Computed values

gaseous Ge(NH2)(dmamp), name: amido(1-dimethylamino-2-methyl-2-propoxo)germanium | binary-encounter-Bethe (BEB) theory on G0W0 levels//ωB97X-D3(BJ) (remark: not checked against measurements) | electron-impact total ionization cross section (TICS) at 8 eV: 0.0568 Å² | electron-impact total ionization cross section (TICS) at 10 eV: 0.687 Å² | electron-impact total ionization cross section (TICS) at 12 eV: 1.90 Å² | electron-impact total ionization cross section (TICS) at 15 eV: 4.61 Å² | electron-impact total ionization cross section (TICS) at 20 eV: 10.7 Å² | electron-impact total ionization cross section (TICS) at 30 eV: 19.6 Å²
DMAS precursor on a clean NiO(100) surface, coverage 0.73 per nm², intact | r2SCAN+rVV10 (remark: no Hubbard U) | Bader charge on the adsorbate (net, positive for electron loss): 0.34 e | vacuum-level change caused by the adsorbate: -0.16 eV | absolute value of the Hirshfeld magnetic moment on the adsorbate: 0.04 μB
one iridium atom incorporated on the silicon sublattice in the outermost plane of the silicon-terminated (110) face of Mo3Si | r2SCAN+rVV10 on rescaled rev-vdW-DF2 geometries (remark: the same calculation in rev-vdW-DF2 missed its lab check on pure metals) | E_f(Ir_Si) with respect to solid Ir and Si: 2.07 eV | segregation energy relative to the equivalent site 3.2 Å below the surface (negative if this site is favored): 0.93 eV
Cu [Fm-3m, No. 225], pair of substitutional Ni and Cl atoms on the Cu sublattice, 108-site supercell, 2.24 Å apart, on lattice sites 2.53 Å apart, sharing 4 host neighbours | r2SCAN meta-GGA | excess relaxation volume of the pair over the two separated defects combined: 0.0 Å3 | largest shift in position of any host atom: 0.11 angstrom | q_Bader(Ni): 0.03 e | nearest Ni–Cu separation: 2.46 angstrom | displacement of Ni from the ideal lattice site: 0.07 angstrom | q_Bader(Cl): -0.60 e